Computed values

compound  symmetry  system  method  remark  result
La4PtZn2Pd  Pmm2  with the lattice vectors of La4PtNi2Pd  HSE12s  -  calculated bandgap energy 0.0 eV
C6H14N4O6  P21/c  +3% biaxial strain in the (100) plane  HSE06+D3  -  calculated bandgap energy 4.7 eV
SnSO3  P21/m  -  LDA  without LO-TO splitting  highest-frequency Γ mode without LO–TO splitting 891 cm-1
HfZr2CrC4  P1  Cm order  r²SCAN  -  magnetization M 0.2 μB per atom
InSeBr  P3m1  -  RPA@r2SCAN  -  energy relative to the P63mc phase 3.47 meV per atom
TiFe4Zn  F-43m  +0.8% equibiaxial strain in (110)  PBEsol+DMFT  -  calculated bandgap energy 0.0 eV
NiPtSi2  Pmc21  -  r²SCAN  -  volume 13 Å^3/atom
C14 Nb2Co3Si  -  -  WC  doubtful: it includes the strain energy of another functional's geometry  E_form -0.5 eV per atom